DFT results

Crystal; Symmetry; System; Theory; Remark; Result
Mo0.048Hf0.952S2; P-3m1; random solid solution; r²SCAN+rVV10; -; volume 22 Å3/atom
orthorhombic Sr3Tl5; Cmcm; (111) surface plane, top layer Sr, then Sr and 2 Tl; DFT-r2SCAN; -; γ_surf 0.5 J/m^2
cubic Y2O3; Ia-3; As on Y's site, site 8a at 0 0 0; DFT-HSE06; -; "(2+/0) defect level above the top of the valence band 2.44 eV; (2+/0) defect level below the bottom of the conduction band 3.21 eV; (0/2−) defect level above the top of the valence band 4.42 eV; (0/2−) defect level below the bottom of the conduction band 1.24 eV"
2H-YCuO2; -; Y interstitial, growth conditions giving the lowest defect formation energy; r²SCAN with HSE06 band edges; -; energy of defect formation with the Fermi level at the gap centre 6.59 eV
monoclinic LaV(PO4)2; C2; (100) surface plane, top layer O, then O; r²SCAN+U; -; outward displacement of the outermost O atoms relative to the slab centre 0.08 Å
Gd3Nb0.5Sb0.5O7; Cmcm; random solid solution; DFT-r2SCAN; The cell didn't keep the structure that is given, since the atoms of one kind of site moved 0.18 Å together, so its values are those of a distorted form; mean abs. μ_spin in Gd spheres 6.85 Bohr magnetons
Li2Cu2TeO6; C2/m; (110) surface, ending in O over Cu; DFT-r2SCAN; -; local moment on the copper atoms nearest the surface 0.58 Bohr magnetons
cubic ZrCu2Zn; Fm-3m; dilute Co impurity; DFT-r2SCAN; "it replaces Cu; with a chemical potential of -0.11 eV for the replaced atom"; solution energy E_sol (elemental solute reference) 0.03 eV